DFT results

We ran r²SCAN on TiFeSi (Amm2) and found that its Fe–Si nearest-neighbor distance is 2.33 Å and its Ti–Si nearest-neighbor distance is 2.56 Å. We ran r²SCAN+rVV10 on Ta3SeIBr6 (P3m1) and found that its Ta–Se nearest-neighbor distance is 2.53 Å, its Ta–Br nearest-neighbor distance is 2.55 Å and its Ta–I nearest-neighbor distance is 2.97 Å. We ran r²SCAN on TbCo4B (P6/mmm) and found that its Co–B nearest-neighbor distance is 2.05 Å, its shortest Co–Co bond length is 2.42 Å and its Tb–Co nearest-neighbor distance is 2.90 Å. We ran r²SCAN on AgSb2As (P4mm) and found that its Sb–As nearest-neighbor distance is 2.65 Å and its Ag–Sb nearest-neighbor distance is 2.89 Å.